DFT results

BaSrZn2O2Se2 (P3m1) by r2SCAN meta-GGA => C$_{11}$ 102 GPa, C$_{12}$ 49.0 GPa, C$_{13}$ 36.7 GPa, C$_{33}$ 83.8 GPa, C$_{44}$ 28.3 GPa, C$_{14}$ -2.8 GPa
monoclinic lithium chromium diphosphate (P2$_{1}$) by r²SCAN+U => C$_{11}$ 164 GPa, C$_{12}$ 46.8 GPa, C$_{13}$ 54.5 GPa, C$_{22}$ 134 GPa, C$_{23}$ 59.2 GPa, C$_{33}$ 143 GPa
Y2CoNiC (P4/mmm) by r2SCAN meta-GGA => C$_{11}$ 228 GPa, C$_{12}$ 53.1 GPa, C$_{13}$ 31.6 GPa, C$_{33}$ 339 GPa, C$_{44}$ 31.7 GPa, C$_{66}$ 50.3 GPa
monoclinic PdNiTi$_{2}$ (Pm) by r2SCAN meta-GGA => C$_{11}$ 253 GPa, C$_{12}$ 118 GPa, C$_{13}$ 95.1 GPa, C$_{22}$ 251 GPa, C$_{23}$ 147 GPa, C$_{33}$ 261 GPa
monoclinic Zn$_{2}$Au$_{2}$Cu$_{2}$Pd (C2/m) by r2SCAN meta-GGA => C$_{44}$ 57.9 GPa, C$_{55}$ 34.5 GPa, C$_{66}$ 53.1 GPa, C$_{15}$ -9.2 GPa, C$_{25}$ 1.0 GPa, C$_{35}$ 2.1 GPa
CaCu2O4 (Pbcm) by r2SCAN meta-GGA => C$_{11}$ 110 GPa, C$_{12}$ 34.6 GPa, C$_{13}$ 44.3 GPa, C$_{22}$ 133 GPa, C$_{23}$ 57.2 GPa, C$_{33}$ 280 GPa
tetragonal PtNi$_{2}$Ge (P4/mmm) by r2SCAN meta-GGA => C$_{11}$ 320 GPa, C$_{12}$ 172 GPa, C$_{13}$ 172 GPa, C$_{33}$ 307 GPa, C$_{44}$ 111 GPa, C$_{66}$ 76.4 GPa
Sc6AgAl5 (Cmmm) by r2SCAN meta-GGA => C$_{11}$ 169 GPa, C$_{12}$ 1.9 GPa, C$_{13}$ 76.8 GPa, C$_{22}$ 169 GPa, C$_{23}$ 74.7 GPa, C$_{33}$ 99.4 GPa